Calculated properties

With r2SCAN on r2SCAN+rVV10 geometries, we obtain for a C atom (bonded to H, 2 C and Zr; one of 5 alike) of intact adsorbed ZrCp(NMe2)3 on bare Ru(0001) slab (surface coverage 0.99 nm⁻²) a Bader charge on C in the ground state of -0.17 e and a highest minus lowest initial-state C 1s core-level shift (CLS) among like atoms of 0.10 eV.